Simulation summary

- gaseous Co(acac)(CO), name: (acetylacetonato)(carbonyl)cobalt: ωB97M-V//ωB97X-D3(BJ) (remark: not checked against measurements; the double hybrid and the other functionals disagree; spin-contaminated) electron affinity (vertical) 0.27 eV, electron affinity E(optimized neutral) − E(optimized anion) 0.58 eV